Calculated properties

Formula; Case; Theory; Remark; Highest occupied eigenvalue aligned to the electrostatic vacuum potential on the atom's side [eV]; Lowest unoccupied level relative to vacuum on the atom side [eV]
1T-HfS₂ monolayer, free-standing, with adjacent upper-face and lower-face S vacancies at minimum separation and one Ga atom; adsorption geometry, 46-atom sheet under periodic boundary conditions; r²SCAN+rVV10; the spin state depends on the k-mesh; -4.95; -4.84